First-principles data

Within r2SCAN, PbLa2S4 [I-42d, no. 122] is found to have a volume of 24 Å³ per atom. ScNb2N2 [P-3m1] was studied in r2SCAN+D4, where its mass density equals 6.90 g cm⁻³, its energy above the convex hull of competing phases equals 90 meV/atom and its electronic DOS g(EF) equals 0.49 per eV per atom. the Ag2InAlTe4 (120) surface [Pmn21, no. 31] was studied in r2SCAN, where its γ_surf equals 0.2 J m-2. the CaTiNiPtBi2 (102) surface [I212121, no. 24] (spin polarisation off) was studied in r2SCAN, where its γ_surf equals 1.1 J m-2. hafnium ditelluride [R-3m, no. 166] was studied in r2SCAN+D4, with independent particles, where its optical constant k of the film at 248 nm equals 1.91 and its film RI at 248 nm equals 2.40. V3B7 [P6/m, no. 175] (spin-orbit: if heavy) was studied in r2SCAN, where its α²F-weighted log-average phonon energy from r2SCAN, including any correction for SOC equals 47.7 meV and its product λ⟨ω²⟩ of EPC constant and mean square phonon frequency in r2SCAN, with any SOC correction equals 590 meV². Within r2SCAN+U, K2BiNi3O8 [P21/c, no. 14] (remark: the magnetic order is undecided) is found to have a maximum on-site magnetic moment of 1.02 Bohr magnetons, a Js of 0.18 T and an E(lowest non-FM order) − E(FM) of 0.0 meV per magnetic atom. Cs2MgTe2 [Cmc21] was studied in r2SCAN+rVV10, where its mass density equals 4.14 g cm⁻³, its energy above the convex hull of competing phases equals 107 meV/atom and its E_coh per atom equals 2.86 eV/atom. Within HSE06, LiGaGe2N4 [I-42m, no. 121] is found to have a calculated smallest direct band-gap energy Eg,dir of 3.50 eV. Ni6CrO8 [Fm-3m, no. 225] was studied in r2SCAN+U, where its volume equals 10 Å³ per atom. Within r2SCAN, intrinsic part, bands filled at 300 K, Hg3Tl4Pb [Im-3m, no. 229] is found to have a σSH (r2SCAN) of -121 ħ/e S/cm and a r2SCAN spin Hall conductivity with spin polarization parallel to the spin current of 0 ħ/e S/cm. Within the bands' velocities (r2SCAN, with PBEsol's spin-orbit correction), LuPd2Cu2 [Cmmm, no. 65] (spin-orbit: if heavy) is found to have a plasma frequency (r2SCAN, with any SOC correction) of 4.23 eV.